Simulation summary

With r²SCAN, we obtain for a sheet of BiSbO2Br2 (remark: doubtful: the cell and its end members may not have kept one structure) a mixing enthalpy ΔH_mix with respect to BiOBr and SbOBr in the same 2D structure of -18.48 meV per atom.